Calculated properties

formula  case  method  remark  specific resistance of one spin channel alone (spin up) [fΩ m²]  specific resistance of one spin channel alone (spin down) [fΩ m²]
cobalt replacing ruthenium at a Σ5 (210)[001] symmetrical tilt boundary in CsCl-structured RuAl  solute coverage of 2.51 nm⁻²  PBEsol + Landauer transport  the same calculation in r2SCAN missed its lab check on pure metals' clean boundaries; the functionals differ widely on the added resistance; what a magnetic solute adds depends strongly on the functional; may not be converged; its magnetic state is unsure  3.78  3.81